{"compound": "reaction Ru(CH2CHCH2)2(cod)(g) + 39/2 O2(g) → Ru(s) + 14 CO2(g) + 11 H2O(g)", "system": "cod: 1,5-cyclooctadiene", "method": "rev-vdW-DF2", "remark": "this method missed its lab check, putting depositions too far uphill", "ZPE-uncorrected reaction energy (electronic energies only) [eV]": -81.42, "Gibbs reaction energy at 200 °C, all gases at 1 bar each [eV]": -84.08, "Gibbs reaction energy at 300 °C, all gases at 1 bar each [eV]": -84.73, "Gibbs reaction energy at 400 °C, all gases at 1 bar each [eV]": -85.38}
{"compound": "reaction Ir(CH2CHCHCH2)Cp(g) + 47/2 N2O(g) → Ir(s) + 9 CO2(g) + 47/2 N2(g) + 11/2 H2O(g)", "method": "rev-vdW-DF2", "remark": "this method missed its lab check, putting depositions too far uphill", "ZPE-uncorrected reaction energy (electronic energies only) [eV]": -57.05, "Gibbs reaction energy at 200 °C, all gases at 1 bar each [eV]": -67.71, "Gibbs reaction energy at 300 °C, all gases at 1 bar each [eV]": -69.73, "Gibbs reaction energy at 400 °C, all gases at 1 bar each [eV]": -71.79}
{"compound": "the reaction MoO2(acac)2(g) → Mo(s) + 2 C2H2(g) + 6 CO(g) + 5 H2(g)", "system": "acac: acetylacetonate", "method": "RPBE//rev-vdW-DF2", "remark": "this method missed its lab check, putting depositions too far uphill", "ZPE-uncorrected reaction energy (electronic energies only) [eV]": 13.12, "Gibbs reaction energy at 200 °C, all gases at 1 bar each [eV]": 3.16, "Gibbs reaction energy at 300 °C, all gases at 1 bar each [eV]": 1.43, "Gibbs reaction energy at 400 °C, all gases at 1 bar each [eV]": -0.31}
{"compound": "reaction Rh(hfac)(CO)2(g) + 3 HCOOH(g) → Rh(s) + 10 CO(g) + 1/2 H2(g) + 6 HF(g)", "system": "hfac: hexafluoroacetylacetonate", "method": "r²SCAN+rVV10//rev-vdW-DF2", "remark": "this method missed its lab check, putting depositions too far uphill", "ZPE-uncorrected reaction energy (electronic energies only) [eV]": 8.53, "Gibbs reaction energy at 200 °C, all gases at 1 bar each [eV]": -1.48, "Gibbs reaction energy at 300 °C, all gases at 1 bar each [eV]": -3.36, "Gibbs reaction energy at 400 °C, all gases at 1 bar each [eV]": -5.23}